Simulation summary

gaseous Ti(SiH3)(NMe2)3, name: tris(dimethylamido)(silyl)titanium | ωB97M-V//ωB97X-D3(BJ) | Si 3p contribution to the orbital from which the electron is removed in vertical ionisation: 50 % | Ti 3d contribution to the orbital from which the electron is removed in vertical ionisation: 25 % | H 1s contribution to the orbital from which the electron is removed in vertical ionisation: 9 % | Ti 4s contribution to the orbital from which the electron is removed in vertical ionisation: 6 % | Si 3s contribution to the orbital from which the electron is removed in vertical ionisation: 5 % | hole-orbital weight outside the occupied free-atom shells (vertical ionization): 5 %